DFT results

At the LAK on r2SCAN geometries level, an O atom (neighbours In at 2.07 Å (which has 4 O), Zn at 2.21 Å (5 O), In at 2.27 Å (5 O), In at 2.30 Å (4 O); 2.76 Å from the defect) at an O vacancy (charge +1; the missing O was bonded to 1 In, 1 Ga and 1 Zn; nearest metals In at 2.3 Å, Zn at 2.3 Å, Ga at 2.6 Å, Zn at 3.2 Å and Zn at 3.4 Å) in amorphous InGaZnO<sub>4</sub> with a low mass density of 5.53 g cm⁻³ (remark: not checked against measurements; a learned potential made the glass; it may ionize in a larger cell) shows a ¹⁷O isotropic hfcc of -98.0 MHz, a principal ¹⁷O hyperfine coupling constant of smallest magnitude of -85.0 MHz, an intermediate-magnitude ¹⁷O A-tensor principal component of -86.0 MHz and a largest-magnitude principal value of the ¹⁷O hyperfine tensor of -123 MHz.